Q: What does r²SCAN+rVV10 give for a surface O atom (bonded to Ru, and to Si of the adsorbate; 0.7 Å above the adsorbate-free surface's top heavy atom) beside intact adsorbed SiH2(NMe2)2 on Ru(0001), with a quarter layer of O in hcp hollows (2×2) (coverage 0.99 per nm²) (remark: at best metastable, as a reacted form is lower; a bond of the surface opens)?
A: The d(O–Ru) is 1.99 angstrom and the distance from surface O to the bonded Si atom of the adsorbate is 1.65 angstrom.